First-principles data

Within r2SCAN + spin-orbit coupling, monoclinic Rb₂SiSeS₂ (C2/m) is found to have a valence spin splitting of 0.00 meV, a valence spin splitting coefficient α of 0.00 eV Å, a conduction spin splitting of 0.00 meV and a conduction spin splitting coefficient α of 0.00 eV Å.
Se2Br2 (Aea2) was studied in r2SCAN + spin-orbit coupling, where its valence spin splitting equals 12 meV, its conduction spin splitting equals 32 meV and its conduction spin splitting coefficient α equals 0.23 eV Å.